DFT results

| Crystal | Space group | Case | Theory | Polar optical phonon scattering rate of electrons in the pure crystal at 300 K [per ps] | Thermoelectric power from AMSET for 10¹⁹ electrons/cm³ at 300 K [μV K⁻¹] |
|---|---|---|---|---|---|
| Te8S | C2, No. 5 | temperature: 300, bands: hse06, carriers: electrons, doping: 19 | AMSET without the carriers' screening of phonons (r²SCAN's bands fitted to HSE06's, with spin-orbit coupling) | 10.1 | -136 |